Calculated properties

Q: What does rev-vdW-DF2 give for a 2D sheet of Cd₃Br₄Cl₂ in P-1, triclinic (2 layers) (remark: doubtful)?
A: The harmonic mean of the directional hole effective masses is 1.567 mₑ.

Q: What does PBEsol give for a (0 0 1) slab of bcc In (13.3 Å film)?
A: The DOS near EF (about ±0.2 eV) is 0.626 states/eV per atom.

Q: What does PBE+D3(BJ) give for a 2D sheet of monoclinic InSe (4 layers)?
A: The harmonic mean of the directional hole effective masses is 1.016 mₑ.

Q: What does PBE+D3(BJ) give for a 2D sheet of WSSe in R3m, rhombohedral (2 layers) (remark: doubtful)?
A: The electron affinity χ is 4.68 eV.

Q: What does PET-MAD-S 1.6 (machine-learned potential) give for Si5Ge3Sn2 in Imm2?
A: The G_VRH is 39.84 GPa and the Hill-averaged Young's modulus is 100.2 GPa.

Task: estimate the r2SCAN result for a (0001) slab of CaMg₂Sb₂ in P-3m1, trigonal (22.4 Å film).
Answer: electron affinity χ 2.57 eV

Q: What does SevenNet-0 (machine-learned potential) give for a sheet of Ga8TeSe3S4 (remark: doubtful: the cell and its end members may not have kept one structure)?
A: The ΔE_mix vs. isostructural 2D Ga₂SeS and 2D Ga₂TeS is -6.746 meV per atom.

Q: What does PBEsol+D3 give for the (110) surface of chalcopyrite AgGaSe2 in I-42d (6.3 Å film)?
A: The ionisation energy is 5.72 eV.